Formula  Space group  System  Method  Result
Al3PtWTi  Amm2, no. 38  uniaxial strain ε = -2% along [010]  PET-MAD-S 1.6 (machine-learned potential)  wavenumber of the lowest-lying optical phonon at the Brillouin zone centre (negative if imaginary) 99.61 cm⁻¹
ordered CdS0.75Te0.25  Amm2, no. 38  -  DFT-r2SCAN  wavenumber of the lowest-lying optical phonon at the Brillouin zone centre (negative if imaginary) 30.18 cm⁻¹
YRhPtPd  Pmmm  -  DFT-HSE06  wavenumber of the lowest-lying optical phonon at the Brillouin zone centre (negative if imaginary) 112.0 cm⁻¹
GeZr4S3Se7  P3m1, no. 156  -  rVV10  wavenumber of the lowest-lying optical phonon at the Brillouin zone centre (negative if imaginary) 13.55 cm⁻¹
FeVB2  Amm2, no. 38  at a pressure of 10 GPa  PET-OMat-S (machine-learned potential)  wavenumber of the lowest-lying optical phonon at the Brillouin zone centre (negative if imaginary) 284.9 cm⁻¹
alpha-SnS  -  uniaxial strain ε = -2.25% along [010]  DFT-PBEsol  wavenumber of the lowest-lying optical phonon at the Brillouin zone centre (negative if imaginary) 38.66 cm⁻¹
WYO4  Cmmm, no. 65  -  PET-OMAD-S (machine-learned potential)  wavenumber of the lowest-lying optical phonon at the Brillouin zone centre (negative if imaginary) 51.08 cm⁻¹
Cd2Hg3Se5  R3m  -  DFT-r2SCAN  wavenumber of the lowest-lying optical phonon at the Brillouin zone centre (negative if imaginary) 17.18 cm⁻¹
ZrSi2C3  Imm2, no. 44  +3% axial strain along [010] at fixed cross-section  DFT-HSE06  wavenumber of the lowest-lying optical phonon at the Brillouin zone centre (negative if imaginary) 177.7 cm⁻¹
Bi2PbIn2  C2/m, no. 12  -  PET-OMat-S (machine-learned potential)  wavenumber of the lowest-lying optical phonon at the Brillouin zone centre (negative if imaginary) 15.51 cm⁻¹
BeHg2Zn2Te5  R3m  -  DFT-r2SCAN  wavenumber of the lowest-lying optical phonon at the Brillouin zone centre (negative if imaginary) 16.11 cm⁻¹
BeCdHg2Te4  P-42m  -  DFT-PBEsol  wavenumber of the lowest-lying optical phonon at the Brillouin zone centre (negative if imaginary) 19.45 cm⁻¹; average κL at 300 K 1.706 W/(m·K); κL (⊥ c, 300 K) 1.803 W/(m·K); lattice thermal conductivity (κxx + κyy + κzz)/3 at 300 K with one isotope per element 1.716 W/(m·K)
Cu4Pd  I4/m, no. 87  +2.25% axial strain along [001] at fixed cross-section  DFT-r2SCAN  wavenumber of the lowest-lying optical phonon at the Brillouin zone centre (negative if imaginary) 138.7 cm⁻¹
ZnPd4La  Cmmm, no. 65  -  DFT-PBEsol  wavenumber of the lowest-lying optical phonon at the Brillouin zone centre (negative if imaginary) 57.82 cm⁻¹
MoCr2Nb2Ta  Cmmm, no. 65  +2.4% biaxial strain in (010), no Poisson relaxation  DFT-r2SCAN  wavenumber of the lowest-lying optical phonon at the Brillouin zone centre (negative if imaginary) 59.89 cm⁻¹
Ga4NP2As  R3m, no. 160  -  DFT-PBEsol  wavenumber of the lowest-lying optical phonon at the Brillouin zone centre (negative if imaginary) 55.23 cm⁻¹
In5N3As2  R-3m, no. 166  -  DFT-r2SCAN  wavenumber of the lowest-lying optical phonon at the Brillouin zone centre (negative if imaginary) 51.11 cm⁻¹
ordered In0.5Ga0.5S0.25Se0.75  Pm, no. 6  (001) in-plane biaxial strain of -2%  HSE06+D3(BJ)  wavenumber of the lowest-lying optical phonon at the Brillouin zone centre (negative if imaginary) 49.31 cm⁻¹
C40 CrSi2  P6222  -3% biaxial strain in the (0001) plane, other dimensions held  PET-MAD-S 1.6 (machine-learned potential)  wavenumber of the lowest-lying optical phonon at the Brillouin zone centre (negative if imaginary) 216.5 cm⁻¹
AlHgSBr  Cm, no. 8  -  DFT-PBEsol  wavenumber of the lowest-lying optical phonon at the Brillouin zone centre (negative if imaginary) 11.83 cm⁻¹; average ε∞ 5.204; zero-frequency electronic refractive index (directional average) 2.281
AlCsS2  C2/c, no. 15  uniaxial strain ε = +2.4% along [010]  DFT-r2SCAN  wavenumber of the lowest-lying optical phonon at the Brillouin zone centre (negative if imaginary) 38.52 cm⁻¹; average ε∞ 3.223; zero-frequency electronic refractive index (directional average) 1.795
BaSi2  P6/mmm, no. 191  uniaxial strain ε = -0.5% along [11-20]  DFT-PBEsol  wavenumber of the lowest-lying optical phonon at the Brillouin zone centre (negative if imaginary) -81.96 cm⁻¹
In3AlP3Sb  Pmm2  on the lattice of In3AlAs3Sb  DFT-r2SCAN  wavenumber of the lowest-lying optical phonon at the Brillouin zone centre (negative if imaginary) 64.03 cm⁻¹
Sc5Pd  C2/m  -  DFT-r2SCAN  wavenumber of the lowest-lying optical phonon at the Brillouin zone centre (negative if imaginary) 88.05 cm⁻¹
rhombohedral perovskite NbKO3  -  +1.5% axial strain along [1-100] at fixed cross-section  PET-OMAD-S+D3(BJ) (machine-learned potential)  wavenumber of the lowest-lying optical phonon at the Brillouin zone centre (negative if imaginary) 162.8 cm⁻¹
AgZnAsO4  I-4  -  DFT-r2SCAN  wavenumber of the lowest-lying optical phonon at the Brillouin zone centre (negative if imaginary) 54.00 cm⁻¹; average ε∞ 3.447; zero-frequency electronic refractive index (directional average) 1.857; birefringence Δn (ne − no) -0.064
AlGaBeSe4  I-4, no. 82  (001) in-plane biaxial strain of +1.6%  DFT-PBEsol  wavenumber of the lowest-lying optical phonon at the Brillouin zone centre (negative if imaginary) 90.90 cm⁻¹
GaLuAg2Se2Te2  C2, no. 5  -  PET-MAD-S 1.6 (machine-learned potential)  wavenumber of the lowest-lying optical phonon at the Brillouin zone centre (negative if imaginary) 21.01 cm⁻¹
ordered Sn0.125Ge0.125Si0.75  P3m1, no. 156  -  DFT-r2SCAN  wavenumber of the lowest-lying optical phonon at the Brillouin zone centre (negative if imaginary) 57.40 cm⁻¹
YCsSeTe  R3m, no. 160  -  DFT-r2SCAN  wavenumber of the lowest-lying optical phonon at the Brillouin zone centre (negative if imaginary) 51.38 cm⁻¹; average κL at 300 K 1.897 W/(m·K); κL (⊥ c, 300 K) 2.285 W/(m·K); c-axis lattice thermal conductivity at 300 K 1.119 W/(m·K); lattice thermal conductivity (κxx + κyy + κzz)/3 at 300 K with one isotope per element 1.904 W/(m·K)
GaCdCuS3  Cm, no. 8  (001) in-plane biaxial strain of +3%  PET-OMAD-S (machine-learned potential)  wavenumber of the lowest-lying optical phonon at the Brillouin zone centre (negative if imaginary) 62.02 cm⁻¹
Y3C2  R-3m, no. 166  -  r2SCAN+D3(BJ)  wavenumber of the lowest-lying optical phonon at the Brillouin zone centre (negative if imaginary) 78.44 cm⁻¹